Crystal, System, Functional, Remark, Result
bare RuAl(110), "surface Ru atom (bonded to 2 H, 6 Al and 4 Ru, and to B of the adsorbate; 0.3 Å above the adsorbate-free surface's top heavy atom) beside intact adsorbed B2H6, coverage 1.00 per nm²", RPBE ΔSCF on r2SCAN+rVV10 geometries, "its lab check passed, but had no case like this; its calibration, in a metal, may not carry over; at best metastable, as a reacted form is lower", Ru 3d5/2 core-electron binding energy (CEBE) from EF on a scale anchored to one measured line 279.15 eV
"Ru(0001), with a quarter layer of O in hcp hollows (2×2)", "surface Ru atom (bonded to 9 Ru, and to N of the adsorbate; 1.1 Å below the adsorbate-free surface's top heavy atom) beside intact adsorbed NF3, coverage 0.99 per nm²", RPBE ΔSCF on r2SCAN+rVV10 geometries, "its lab check passed, but had no case like this; at best metastable, as a reacted form is lower", Ru 3d5/2 core-electron binding energy (CEBE) from EF on a scale anchored to one measured line 279.64 eV; Ru 3d5/2 binding energy shift relative to the substrate peak -0.35 eV